Simulation summary

When SnCuAsS4 (Imma) is calculated with HSE06 with spin–orbit coupling, the undoped conductivity over relaxation time (600 K) is 0.013 ×10¹⁸ per Ω m s and the undoped conductivity over relaxation time (900 K) is 0.21 ×10¹⁸ per Ω m s.

We ran r2SCAN+U on NiGeF6 (P-31c) (at 300 K) and found that its lattice thermal conductivity is 8.9 W/(m K), its isotopically pure lattice thermal conductivity is 9.0 W/(m K), its lattice thermal conductivity in 100 nm grains is 6.0 W/(m K), its lattice thermal diffusivity is 3.0 mm²/s, its isochoric heat capacity is 2.97 MJ/(m³ K) and its heat capacity weighted anharmonic linewidth percent of frequency is 1.8.